Crystal; Space group; Theory; Result
CaMgNi10; No. 47; r2SCAN + spin-orbit coupling; "magnetocrystalline anisotropy energy per unit volume 0.78 MJ/m³; E_MCA 0.075 meV per magnetic atom; anisotropy field Ba 5.0 T; magnetic hardness parameter 2.54; theoretical limit of the magnetic energy product (BH)_max 30 kJ/m³"
Ca2Ir; No. 140; DFT-r2SCAN; "magnitude of the Ir quadrupole coupling constant 559 MHz; highest zero-field quadrupole resonance frequency of the Ir nuclei 279 MHz"